Simulation summary

When La2TeI2 (#166) is calculated with r2SCAN+rVV10, the formation energy is -1.73 eV atom⁻¹.
When Cs2SnSe3 (C2/m) is calculated with r2SCAN+rVV10, the formation energy is -1.11 eV atom⁻¹.
When K3B6O10Br (#160) is calculated with DFT (r2SCAN), the formation energy is -2.54 eV atom⁻¹.
We ran r2SCAN+rVV10 on In3SbS6 (#11) and found that its formation energy is -0.63 eV atom⁻¹.